Computed values

Crystal	Case	Theory	Remark	Core-level Ge 3d5/2 binding energy (from the vacuum level of the adsorbate-free surface, calibrated to one measured line) [eV]	Core-level Ge 3d5/2 binding-energy shift (relative to the substrate's own line) [eV]
hydrogen-terminated germanium (111) with one hydrogen atom on each outermost germanium atom	surface Ge atom (bonded to 3 Ge, and to Mo of the adsorbate; level with the adsorbate-free surface's top heavy atom) beside the adsorbed product of the step Ge-H* + MoO2Cl2 → Ge-MoO2Cl* + HCl, coverage 0.80 per nm²	PBEsol ΔSCF on r2SCAN+rVV10 geometries	its lab check passed, but had no case like this; a 3p hole stands in for the 3d one; the product may have lower forms	33.81	0.00